| formula | case | functional | remark | outward kinetic energy left to the fragment of 1 Al and 1 Cl once it has escaped (estimated after a recoil of 20.64 eV) [eV] | outward kinetic energy left to the fragment of 1 Al and 1 Cl once it has escaped (estimated after a recoil of 21.66 eV) [eV] |
|---|---|---|---|---|---|
| chlorinated α-Al2O3(0001), with 5.1 terminal Cl and 5.1 bridging OH per nm² | recoil ejection of AlCl from the surface, kick along the outward normal to the group fragment of 1 Al and 1 Cl as a whole, which has 3 Al-O bonds to the surface and whose Al lies 2.09 Å below the highest atom, 1.37 nm² cell at 0 K | r²SCAN molecular dynamics | not checked against measurements | 4.29 | 6.00 |